DFT results

adsorbed SiBr4 on bare Mo(110), coverage 0.89 per nm², reacted: split into SiBr (on Mo) and 3 × Br (on Mo), 3 Br-Si bonds opened; rev-vdW-DF2; min. d(Si–Mo), adsorbate Si to surface Mo 2.46 angstrom
SiOH adspecies on the Si termination of Mo3Si(110); rev-vdW-DF2; minimum bond length from adsorbed-species silicon to surface molybdenum 2.48 angstrom; shortest silicon-silicon bond from adsorbate to surface 2.50 angstrom; intra-adsorbate O–H bond length 0.97 angstrom; intra-adsorbate O–Si bond length 1.65 angstrom